{"formula": "TiPt2CuAl2", "sg": "P2/m, #10", "case": "Ag-for-Pt substitution (12-fold site), substituted fraction x = 1/12", "xc": "HSE03", "density of states within about 0.4 eV of the Fermi level [states/eV per atom]": 0.345}
{"formula": "Pd2AgSn4", "sg": "R-3m, #166", "case": "Sb-for-Sn substitution (10-fold site), substituted fraction x = 1/16", "xc": "optPBE-vdW", "density of states within about 0.4 eV of the Fermi level [states/eV per atom]": 0.392}
{"formula": "h-GaTe", "case": "In-for-Te substitution, substituted fraction x = 1/16", "xc": "rVV10", "density of states within about 0.4 eV of the Fermi level [states/eV per atom]": 0.155}
{"formula": "B2 IrAl", "sg": "Pm-3m, #221", "xc": "revTPSS", "density of states within about 0.4 eV of the Fermi level [states/eV per atom]": 0.351}
{"formula": "gamma-VH2", "sg": "Fm-3m", "xc": "DFT (r2SCAN)", "density of states within about 0.4 eV of the Fermi level [states/eV per atom]": 0.499}
{"formula": "SnSTe", "sg": "I41md, #109", "xc": "DFT (PBEsol)", "remark": "doubtful: this method may have relaxed the cell to another structure than the given one", "density of states within about 0.4 eV of the Fermi level [states/eV per atom]": 0.371}
{"formula": "hexagonal Pd2Si", "xc": "hybrid DFT (HSE06)", "density of states within about 0.4 eV of the Fermi level [states/eV per atom]": 0.179}
{"formula": "ZrNbSb", "sg": "Pnma, #62", "case": "neutral Zr vacancy, 24-atom host supercell", "xc": "SOGGA11", "density of states within about 0.4 eV of the Fermi level [states/eV per atom]": 0.489}
{"formula": "HfRhGe", "sg": "P31m, #157", "xc": "DFT (r2SCAN)", "density of states within about 0.4 eV of the Fermi level [states/eV per atom]": 0.533}
{"formula": "Sn4GeSi7", "sg": "P1, #1", "case": "Bi-for-Sn substitution (site 2 of 4), substituted fraction x = 1/12", "xc": "r²SCAN+SOC", "density of states within about 0.4 eV of the Fermi level [states/eV per atom]": 0.146}
{"formula": "Ti3AlC", "sg": "C2/m", "xc": "DFT (LDA)", "density of states within about 0.4 eV of the Fermi level [states/eV per atom]": 0.695}
{"formula": "PdCuIn4", "sg": "I422, #97", "case": "Au-for-Pd substitution, 12.5% Au doping", "xc": "r²SCAN+SOC", "density of states within about 0.4 eV of the Fermi level [states/eV per atom]": 0.385}
{"formula": "La3TiAl2O9", "sg": "Cmmm", "case": "neutral La vacancy (site 2 of 2), 30-atom cell", "xc": "DFT (r2SCAN)", "density of states within about 0.4 eV of the Fermi level [states/eV per atom]": 0.354, "spin polarisation near the Fermi level [%]": -23.14, "net spin moment of the cell [μB]": 0.896, "largest spin moment on one atom [μB]": 0.097}
{"formula": "Lu3ScHfN4", "sg": "Cm, #8", "xc": "DFT (PBEsol)", "density of states within about 0.4 eV of the Fermi level [states/eV per atom]": 0.314, "energy of mixing from Sc4HfN4 and Lu4HfN4 in the I4/m structure [meV/atom]": 10.27}
{"formula": "RuZn4", "sg": "I4/m, #87", "case": "Cd-for-Zn substitution, substituted fraction x = 1/20", "xc": "optB86b-vdW", "density of states within about 0.4 eV of the Fermi level [states/eV per atom]": 0.394}
{"formula": "rutile RuO2", "xc": "DFT (PBEsol)", "density of states within about 0.4 eV of the Fermi level [states/eV per atom]": 0.680, "shear modulus (Hill average) [GPa]": 97.88, "Young's modulus (Hill average) [GPa]": 263.5, "elastic constant C11 [GPa]": 314.6, "elastic constant C12 [GPa]": 269.7, "elastic constant C13 [GPa]": 216.7}